LaScCu2Si2 (P-3m1), (10-10) surface, ending in CuSi over LaSc by r²SCAN => specific surface energy 1.76 J/m²
Y6PtSe2S3(001) (C2/m), a half-occupied layer of S termination above Y and Se by r²SCAN => specific surface energy 1.12 J/m²
Ga3AlP4(102) (I-42m), Ga3AlP4 termination above Ga3AlP4 by r²SCAN => specific surface energy 0.95 J/m²
barium zinc pyrophosphate(010) (P-1), O termination above O and O by r²SCAN => specific surface energy 0.38 J/m²